Calculated properties

## Ba₅Si₂N₆ (C2/c)
r²SCAN results
mean Bader charge (Ba): 1.37 e
mean Bader charge (Si): 3.05 e
mean Bader charge (N): -2.16 e

## Co₂(SeO₃)Cl₂ (P2₁/m)
r²SCAN+U+rVV10 shifted to the HSE06 gap results
refractive index at 589 nm (at 9° from c): 1.95
refractive index at 589 nm (along b): 1.96
refractive index at 589 nm (nearly perpendicular to the bc plane): 2.06

## Cs₂ReO₂F₄ (C2/m)
r²SCAN results
hole mass (along b): 9.7 m_e

## Zn2FeSbO6 (P21/m)
r²SCAN results
mean spins with what they induce (Fe): 4.88 μB

## CdPu4O12 (C2/m)
r²SCAN+U results
formation energy: -2.54 eV/atom

## sodium antimony hexafluoride (NaSbF₆) (Fm-3m)
r²SCAN shifted to the HSE06 gap results
onset of direct absorption at 10 per μm: 8.59 eV
direct absorption at 589 nm: 0.00 per μm
efficiency of an ideal solar cell 0.5 μm thick by direct absorption: 0.0 %

## RbKBeI4 (P21/m)
r²SCAN+rVV10 results
mean Bader basin volume (Rb): 30.6 Å³
mean Bader basin volume (K): 22.7 Å³
mean Bader basin volume (Be): 2.6 Å³
mean Bader basin volume (I): 53.7 Å³

## Ag₂Cr₃TaS₈ (P2/m)
r²SCAN results
Neel temperature: 92 K
mean field temperature: 153 K
Curie Weiss temperature: 46 K
magnon bandwidth: 36 meV
fastest magnon speed: 7.3 km/s
slowest magnon speed: 1.8 km/s